DFT results

* monoclinic hafnium(IV) oxide [P21/c, no. 14], pair made of Ti replacing Hf and Zr replacing Hf, charge -1, spin 1/2, about C1 symmetry, nucleus: Ti with 7 O at 2.03 to 2.32 Å, part of the defect and with the most spin: r2SCAN on HSE06 geometries (remark: not checked against measurements) CQ(⁴⁷Ti) 59.8 MHz
* amorphous indium-gallium oxide (3:1 In:Ga), O atom (bonded to 4 In; 3.15 Å from the defect) at an O vacancy holding two H (charge +2; as one H on metal and a hydroxyl; the missing O was bonded to 3 In and 1 Ga; nearest metals In at 2.1 Å, Ga at 2.2 Å, In at 2.2 Å, In at 2.5 Å and In at 3.4 Å): DFT (r2SCAN) (remark: not checked against measurements; a learned potential made the glass; without the cell's charged background, about 0.2 eV higher per unit of positive charge; with the core hole its sign may differ) initial-state ΔBE(O 1s) vs. the O mean in the defect-free film -0.24 eV, initial-state O 1s core-level binding energy shift relative to the same atom in the defect-free structure 0.10 eV
* 4H-SiC [P63mc], N on C's site next to Ti on Si's site, 4H polytype, charge 0, spin 1/2, on the hexagonal site of C and the quasi-cubic site of Si, about Cs symmetry, nucleus: Si with 4 C at 1.83 to 1.90 Å, 3.11 Å from the atom with the most spin, mean of 2 alike: hybrid DFT (HSE06) integrated spin magnetization in the atom's Voronoi volume 0.008 electrons, net s-electron spin within the atom's projector augmented-wave sphere 0.003 electrons, PAW-sphere p spin population of the atom 0.004 electrons
* product-complex minimum on the gas-phase potential energy surface for the protolysis MoH(O)2Cl + H2 → MoH2(O)2 + HCl, spin multiplicity 1: ωB97X-D3(BJ) entropy with respect to the infinitely separated reactants (298 K, 1 bar) -105.4 J/(mol K), Hirshfeld fragment charge (first reactant) -0.03 e
* N on O's site with added F near the interface of amorphous SiO2 on amorphous InGaZnO4, 6.5 Å into the amorphous InGaZnO4 from interface 1: HISS (remark: one site in one model; includes a wider rearrangement of the stack; an unsure charge correction; not checked against measurements) reaction energy of passivation with F2 as the atomic reservoir, EF at midgap of amorphous InGaZnO4 (negative if exothermic) -2.20 eV, passivation reaction energy with HF as source and 1/2 H2 as by-product, EF at mid-gap of amorphous InGaZnO4 (negative if exothermic) 0.84 eV
* non-crystalline In–Ga–Zn oxide with [In]:[Ga]:[Zn] = 2:1:3, O atom (bonded to 4 Zn; 2.94 Å from the defect) at interstitial H (charge -1; as H on metal; nearest metals Zn at 1.7 Å, Zn at 1.9 Å, Zn at 2.5 Å, Zn at 2.8 Å and Zn at 3.1 Å): HSE06 on r2SCAN geometries (remark: such values missed their lab check; a learned potential made the glass; usually not the lowest form at this charge; includes a lasting rearrangement of the glass) NQCC C_Q for ¹⁷O -1.66 MHz
* transition state of the gas-phase ligand exchange Ni(acac)2 + Al(CH3)2Cl → Ni(acac)Cl + Al(acac)(CH3)2, triplet path, step 2 of 2; acac: acetylacetonate: ωB97X-D3(BJ) imaginary frequency magnitude 98 cm-1, length of the additional O-Al bond between the two reactants 2.17 angstrom, Mayer bond index of the additional O–Al bond joining the two reactants 0.29, Hirshfeld fragment charge (first reactant) 0.29 e, total spin population on the atoms of the first reactant 1.92
* amorphous In-Ga-Zn oxide (In:Ga:Zn = 1:4:1), In atom (neighbours O at 2.14, 2.14, 2.20, 2.22 and 2.31 Å; nearest metal Zn at 3.06 Å; 2.12 Å from the defect) at an O vacancy with one H 4.3 Å away (charge 0; as H on metal; the missing O was bonded to 3 Ga; the metals nearest to the vacant site are Ga at 1.7 Å, Zn at 2.0 Å, In at 2.1 Å, Ga at 3.1 Å and Zn at 3.4 Å): DFT (r2SCAN) (remark: not checked against measurements; a learned potential made the glass; this method's Ga and In couplings were 30 to 70% too small in two measured radicals; the isotropic part lacks core polarization; this form is never the stable one in HSE06) isotropic part of the ¹¹⁵In hyperfine tensor 902 MHz, ¹¹⁵In HFCC (smallest-magnitude principal component) 863 MHz, ¹¹⁵In A-tensor principal value (middle by absolute value) 865 MHz, largest-magnitude eigenvalue of the In-115 hyperfine matrix 978 MHz
* (110) facet of ZnF2, reaction Zn(OiPr)* + F* → Zn vacancy + ZnF(OiPr)(g) at a top Zn atom (originally bonded to 5 F), surface unit cell of 1.65 nm²: RPBE//r2SCAN+rVV10 (remark: not checked against measurements) etch product desorption energy 1.70 eV
* alpha-Al2O3 [R-3c], F on O's site, charge -1, C1 symmetry, atom: the defect's F, with 2 Al as neighbours: DFT (r2SCAN) Al–F–Al valence angle 115 degrees
* amorphous InGaZnO4, In atom (neighbours O at 2.10, 2.10, 2.16, 2.17, 2.21 and 2.45 Å; nearest metal Ga at 3.06 Å; 5.3 Å from the defect) at an O vacancy with one H 4.1 Å away (charge 0; as H on metal; the missing O was bonded to 2 In, 1 Ga and 1 Zn; the metals nearest to the vacant site are In at 1.9 Å, In at 2.1 Å, Zn at 2.2 Å, Ga at 3.3 Å and Ga at 3.4 Å): DFT (r2SCAN) (remark: a learned potential made the glass; it may ionize in a larger cell; this form is never the stable one in HSE06) s-channel spin population in the atom's projector augmented-wave sphere 0.004 electrons, atomic p spin population (PAW sphere) 0.001 electrons, nd↑ − nd↓ in the atom's PAW sphere 0.001 electrons
* baddeleyite (zirconium(IV) oxide), Mn replacing Zr, charge -2, spin 5/2, about C1 symmetry, nucleus: O with 3 Zr at 2.10 to 2.19 Å and 1 Mn at 2.45 Å, 2.45 Å from the atom with the most spin: r2SCAN on HSE06 geometries (remark: in a test radical the isotropic part was over 25% off the all-electron value) Fermi contact hyperfine coupling a_iso of ¹⁷O -5.57 MHz, electron–nuclear dipolar coupling constant T for ¹⁷O (A∥ = A_iso + 2T) -1.10 MHz